According to PBEsol+D3(BJ), LiNbO3-type O3SnZn (space group No. 161) (+1.5% biaxial strain parallel to (11-20), zero out-of-plane strain) (remark: doubtful) has a reciprocal of the direction-averaged inverse hole effective mass of 2.677 m_e.
At the DFT-LDA level, C6H5NO3 (space group No. 11) shows a reciprocal of the direction-averaged inverse hole effective mass of 3.051 m_e.
At the MS1 level, Cl3Na (space group No. 166) (-0.5% uniaxial deformation along [1-100]) (remark: doubtful: the cells may differ in a second way, such as a distortion that only some of them made, so their differences needn't come from the stated change) shows a reciprocal of the direction-averaged inverse hole effective mass of 2.551 m_e, a strain energy of -0.768 meV atom⁻¹ and a uniaxial tensile stress (negative in compression) of 0.114 GPa.
At the r²SCAN+D3(BJ) level, BeCdGeO4 (space group No. 82) shows a reciprocal of the direction-averaged inverse hole effective mass of 1.863 m_e.
At the rSCAN level, AgNa2Se4V (space group No. 121) shows a reciprocal of the direction-averaged inverse hole effective mass of 0.751 m_e.
At the MGGAC level, C2ClNO (space group P-1) (at 0.5 GPa) (remark: doubtful) shows a reciprocal of the direction-averaged inverse hole effective mass of 5.060 m_e.
At the N12 level, Al4BaPbSe4Te4 (space group No. 21) shows a reciprocal of the direction-averaged inverse hole effective mass of 0.499 m_e and a median of the optical transition energies of 4.390 eV.
According to rSCAN, zinc-blende SiGe (space group F-43m) (+2% uniaxial strain along [001]) has a reciprocal of the direction-averaged inverse hole effective mass of 0.152 m_e, a strain energy of 3.248 meV atom⁻¹ and a uniaxial tensile stress (negative in compression) of 2.485 GPa.
At the r²SCAN+D3(BJ) level, Cs2F6NNa (space group No. 225) (remark: doubtful) shows a reciprocal of the direction-averaged inverse hole effective mass of 7.147 m_e.
According to DFT (PBEsol), As3B5PSb (space group No. 160) has a reciprocal of the direction-averaged inverse hole effective mass of 0.291 m_e, a Hill shear modulus of 119.1 GPa, an E_VRH of 276.4 GPa, an elastic modulus C11 of 303.9 GPa and an elastic modulus C12 of 55.89 GPa.
According to DFT-LDA, AlH6Lu (space group No. 166) (remark: doubtful) has a reciprocal of the direction-averaged inverse hole effective mass of 0.370 m_e.
According to optB88-vdW, AsBiTe3 (space group No. 11) has a reciprocal of the direction-averaged inverse hole effective mass of 0.509 m_e.